According to HSE06, a Si atom (bonded to 3 Si at 2.29 to 2.31 Å; 2.3 Å from the defect's centre; 4.0 Å into the Si from the interface) at interstitial H (charge 0; spin moment 1 μB; 1.9 Å into the Si from the interface) in a stack of model structure 2 for the SiO₂-on-Si(001) system (remark: one small model of the interface) has an IAO atomic charge of silicon in the electronic ground state of -0.13 e.